According to r2SCAN+rVV10, the CuZn (110)/YB6 (111) interface has an ideal work of separation of 1.66 J/m², an effective work of adhesion min(W_sep, 2γ_metal) of 1.66 J/m², a θ_c of 88 deg and an equilibrium interface separation d_eq of 1.72 Å. According to r2SCAN+rVV10, cubic YbHg (110) on top of cubic PbSe (110) (remark: this method failed a lab check: work of separation) has an ideal work of separation of 1.32 J/m². At the r2SCAN+rVV10 level, orthorhombic P (010) on top of X1-La2SiO5 (010) shows an ideal work of separation of 0.40 J/m², a shortest interatomic distance across the interface of 1.80 Å and an interfacial dipole of 0.72 eV. At the r2SCAN+rVV10 level, cubic ScPdSb (100) on top of cubic MgSe2 (100) shows an ideal work of separation of 1.35 J/m², a shortest interatomic distance across the interface of 2.70 Å and an interfacial dipole of -0.16 eV.